Calculated properties

[r2SCAN+rVV10] La6SiP2Te3 (C2/m, no. 12): plasma frequency = 3.21 eV, rms Fermi velocity = 5.64 ×10⁵ m/s, resistivity times mean free path = 28.0 ×10⁻¹⁶ Ω m², lowest plasma frequency = 2.71 eV, highest plasma frequency = 3.51 eV, resistivity times mean free path along best axis = 23.9 ×10⁻¹⁶ Ω m²
[DFT (r2SCAN)] Zn3Sc5 (P4/mmm, no. 123): plasma frequency = 2.88 eV, rms Fermi velocity = 3.15 ×10⁵ m/s, resistivity times mean free path = 19.8 ×10⁻¹⁶ Ω m², lowest plasma frequency = 0.88 eV, highest plasma frequency = 3.48 eV, resistivity times mean free path along best axis = 13.8 ×10⁻¹⁶ Ω m²